DFT results

YNiPdGe$_2$ (I$\bar{4}$m2) was studied in r²SCAN, where its formation energy from the elements equals -0.74 eV per atom.